DFT results

CH4 adsorbed on fluorinated monoclinic HfO2(-111), with 18.3 F per nm², coverage 0.76 per nm², intact; r²SCAN+rVV10 (remark: the surface is metastable, as it has a lower form); deformation energy of the surface: 0.01 eV; deformation energy of the adsorbate: 0.00 eV; interaction energy of the deformed adsorbate and surface: -0.20 eV; nonlocal dispersion term of the adsorption energy: -0.13 eV; zero-point energy change on adsorption: 0.04 eV; highest harmonic wavenumber of the adsorbate: 3154 cm-1
B(NMe2)3 adsorbed on α-cristobalite SiO2(101) with 4.9 single silanols per nm², 0.61 intact molecules per nm²; r²SCAN+rVV10; deformation energy of the surface: 0.24 eV; deformation energy of the adsorbate: 0.13 eV; interaction energy of the deformed adsorbate and surface: -1.21 eV; nonlocal dispersion term of the adsorption energy: -0.41 eV
Ti(OtBu)4 adsorbed on hydroxylated α-Al2O3(0001), with 15.3 bridging OH per nm², 0.73 intact molecules per nm²; r²SCAN+rVV10; deformation energy of the surface: 0.01 eV; deformation energy of the adsorbate: 0.08 eV; interaction energy of the deformed adsorbate and surface: -1.13 eV; nonlocal dispersion term of the adsorption energy: -0.78 eV
CHF3 on the Si(100)-(2×1):Cl surface, one Cl on every dimer atom, 0.85 intact molecules per nm²; r²SCAN+rVV10; deformation energy of the surface: 0.00 eV; deformation energy of the adsorbate: 0.00 eV; interaction energy of the deformed adsorbate and surface: -0.20 eV; nonlocal dispersion term of the adsorption energy: -0.12 eV; zero-point energy change on adsorption: 0.01 eV; highest harmonic wavenumber of the adsorbate: 3114 cm-1
CF2/AlN(10-10), clean surface, 1.08 intact molecules per nm²; r²SCAN+rVV10 (remark: at best metastable, as a reacted form is lower in r2SCAN+rVV10); deformation energy of the surface: 0.86 eV; deformation energy of the adsorbate: 0.25 eV; interaction energy of the deformed adsorbate and surface: -3.83 eV; nonlocal dispersion term of the adsorption energy: -0.19 eV; zero-point energy change on adsorption: 0.09 eV; highest harmonic wavenumber of the adsorbate: 1060 cm-1
MeCN adsorbed on bare Cu(111), 1.14 intact molecules per nm²; r²SCAN+rVV10; deformation energy of the surface: 0.07 eV; deformation energy of the adsorbate: 0.03 eV; interaction energy of the deformed adsorbate and surface: -0.72 eV; nonlocal dispersion term of the adsorption energy: -0.23 eV; zero-point energy change on adsorption: 0.02 eV; highest harmonic wavenumber of the adsorbate: 3120 cm-1
SiMe2(NMe2)2 adsorbed on 4H-SiC(0001), with one OH on each top Si atom, coverage 1.02 per nm², intact; r²SCAN+rVV10 (remark: an idealized termination); deformation energy of the surface: 0.15 eV; deformation energy of the adsorbate: 0.13 eV; interaction energy of the deformed adsorbate and surface: -0.87 eV; nonlocal dispersion term of the adsorption energy: -0.46 eV
MoCl5 on TiN(111) with the next N layer replaced by a full layer of O, 1.08 intact molecules per nm²; r²SCAN+rVV10 (remark: an idealized termination; a bond of the surface opens); deformation energy of the surface: 1.87 eV; deformation energy of the adsorbate: 0.56 eV; interaction energy of the deformed adsorbate and surface: -4.30 eV; nonlocal dispersion term of the adsorption energy: -0.32 eV; zero-point energy change on adsorption: 0.02 eV; highest harmonic wavenumber of the adsorbate: 438 cm-1
InEt3 adsorbed on hydroxylated wurtzite ZnO(0001), with 5.6 bridging OH per nm², 0.92 intact molecules per nm²; r²SCAN+rVV10 (remark: the slab has an unscreened polarization field; at best metastable, as a reacted form is lower in r2SCAN+rVV10; a bond of the surface opens); deformation energy of the surface: 0.59 eV; deformation energy of the adsorbate: 0.31 eV; interaction energy of the deformed adsorbate and surface: -2.73 eV; nonlocal dispersion term of the adsorption energy: -0.65 eV
Si2H6 on amorphous Si3N4 (4.3 NH2 and 4.3 NH per nm²), 0.86 intact molecules per nm²; r²SCAN+rVV10 (remark: one small patch, and a learned potential made the glass; the surface is metastable, as it has a lower form); deformation energy of the surface: 0.02 eV; deformation energy of the adsorbate: 0.04 eV; interaction energy of the deformed adsorbate and surface: -0.55 eV; nonlocal dispersion term of the adsorption energy: -0.30 eV